Simulation summary

GaInTe$_2$ (space group P-6m2) by HSE06@PBE => theoretical band gap 0.75 eV
Al$_4$TeSe$_2$S, two-dimensional crystal by DFT-LDA => mean electron effective mass 0.39 m_e
Al$_2$InSc$_2$N$_5$ (space group Immm), under 6 GPa by PET-MAD-S 1.6 (machine-learned potential) => volume 10.2 Å³/atom
SiGeN$_2$F$_2$ (space group Cmmm), under 4.5 GPa by DFT-LDA => theoretical smallest direct gap 1.371 eV